Calculated properties

optB86b-vdW gives Ti5C2N3 (space group Immm) a computed energy band gap of 0.00 eV. Experiment gives unstrained VO2 (monoclinic) a band gap of 0.7 eV (semiconducting phase below 68 C). MN15-L gives rutile vanadium dioxide (-2.25% strain applied along the [110] axis) a computed energy band gap of 0.00 eV.